First-principles data

C4H6AgN3O3S (space group P-1) by r2SCAN+rVV10 -> first-order pressure coefficient of the electronic gap -16.7 meV/GPa, calculated band gap volume deformation potential 0.29 eV, calculated V(∂Eg^dir/∂V) 0.38 eV, inverse volume compressibility 17.0 GPa
Ba2La2Se5 (space group Cmce) by r2SCAN+rVV10 -> first-order pressure coefficient of the electronic gap -22.1 meV/GPa, calculated band gap volume deformation potential 1.15 eV, calculated V(∂Eg^dir/∂V) 1.00 eV, inverse volume compressibility 52.3 GPa
SrAgCrTe3 (space group P2_1/m) by r2SCAN+rVV10 -> first-order pressure coefficient of the electronic gap -9.3 meV/GPa, calculated band gap volume deformation potential 0.37 eV, calculated V(∂Eg^dir/∂V) 0.39 eV, logarithmic derivative of the magnetic moment with respect to volume 0.37, inverse volume compressibility 39.4 GPa
C2H6N4O (space group P21/c) by r2SCAN+rVV10 -> first-order pressure coefficient of the electronic gap -32.5 meV/GPa, calculated band gap volume deformation potential 0.49 eV, calculated V(∂Eg^dir/∂V) 0.49 eV, inverse volume compressibility 15.0 GPa
C20H15AuN2Sn (space group C2/c) by r2SCAN+rVV10 -> first-order pressure coefficient of the electronic gap -148 meV/GPa, calculated band gap volume deformation potential 2.03 eV, calculated V(∂Eg^dir/∂V) 1.89 eV, inverse volume compressibility 13.7 GPa
FeAu3O6 (space group C2/m) by r2SCAN+U -> first-order pressure coefficient of the electronic gap 26.2 meV/GPa, calculated band gap volume deformation potential -3.19 eV, calculated V(∂Eg^dir/∂V) -3.05 eV, logarithmic derivative of the magnetic moment with respect to volume 0.04, inverse volume compressibility 122 GPa
BaSm2Te4 (space group Pnma) by r2SCAN+rVV10 (remark: 4f levels left out) -> first-order pressure coefficient of the electronic gap -80.6 meV/GPa, calculated band gap volume deformation potential 3.29 eV, calculated V(∂Eg^dir/∂V) 3.29 eV, inverse volume compressibility 40.8 GPa
IrSbSe4 (space group C2/m) by r2SCAN+rVV10 -> first-order pressure coefficient of the electronic gap -302 meV/GPa, calculated band gap volume deformation potential 7.75 eV, calculated V(∂Eg^dir/∂V) 4.22 eV, inverse volume compressibility 25.6 GPa
Ni2Pd3O8 (space group C2/m) by r2SCAN+U -> first-order pressure coefficient of the electronic gap 12.8 meV/GPa, calculated band gap volume deformation potential -1.74 eV, calculated V(∂Eg^dir/∂V) -1.54 eV, logarithmic derivative of the magnetic moment with respect to volume 0.03, inverse volume compressibility 136 GPa
Sr2CuWO6 (strontium copper tungstate) (space group I4/m) by r²SCAN -> first-order pressure coefficient of the electronic gap -21.7 meV/GPa, calculated band gap volume deformation potential 3.02 eV, calculated V(∂Eg^dir/∂V) 2.96 eV, logarithmic derivative of the magnetic moment with respect to volume 0.06, inverse volume compressibility 139 GPa
MgFeAlO4 (space group P4_122) by r2SCAN+U -> first-order pressure coefficient of the electronic gap 6.8 meV/GPa, calculated band gap volume deformation potential -1.35 eV, calculated V(∂Eg^dir/∂V) -1.37 eV, logarithmic derivative of the magnetic moment with respect to volume 0.03, inverse volume compressibility 198 GPa
C24H22O4 (space group P-1) by r2SCAN+rVV10 -> first-order pressure coefficient of the electronic gap -50.0 meV/GPa, calculated band gap volume deformation potential 0.60 eV, calculated V(∂Eg^dir/∂V) 0.41 eV, inverse volume compressibility 12.0 GPa